DFT results

Within LAK on r²SCAN geometries, a Ga atom (bonded to 5 O; 3.60 Å from the defect) at interstitial H (charge -1; as H on metal; nearest metals Ga at 1.6 Å, Ga at 2.4 Å, Ga at 2.9 Å, Ga at 3.0 Å and Zn at 3.1 Å) in amorphous Ga-Zn oxide (Ga:Zn = 5:1) (remark: such values missed their lab check; a learned potential made the glass; usually not the lowest form at this charge) is found to have a NQCC C_Q for Ga-71 of 13.2 MHz.
gaseous IrFCl2 (name: dichlorofluoroiridium) was studied in ωB97M-V//ωB97X-D3(BJ) (remark: not checked against measurements), where its vertical ionization potential equals 10.23 eV, its vertical electron affinity equals 3.11 eV, its adiabatic electron affinity (AEA) equals 3.40 eV and its first VDE of the corresponding monoanion equals 3.60 eV.